{"compound": "Ba3Si4C2", "space_group": "I4/mcm", "method": "r2SCAN+rVV10", "density [g/cm³]": 3.80, "energy above competing phases [meV/atom]": 129, "cohesive energy [eV/atom]": 4.92}
{"compound": "GaO", "space_group": "Pnnm", "method": "r2SCAN", "density [g/cm³]": 4.81, "cohesive energy [eV/atom]": 4.57}
{"compound": "HoCr6Ge4", "space_group": "C2", "method": "r2SCAN", "density [g/cm³]": 7.25, "states at Fermi level [per eV per atom]": 0.384}
{"compound": "chalcopyrite BeSnP2", "method": "r2SCAN+rVV10", "density [g/cm³]": 4.00, "energy above competing phases [meV/atom]": 0, "cohesive energy [eV/atom]": 3.91}